DFT results

crystal  space group  method  states at the Fermi level per eV per atom of its element (Ba 5d)  states at the Fermi level per eV per atom of its element (Au 5d)  states at the Fermi level per eV per atom of its element (Sb 5s)  states at the Fermi level per eV per atom of its element (Sb 5p)
BaAu2Sb2  P4/nmm  r²SCAN+rVV10  0.26  0.16  0.038  0.61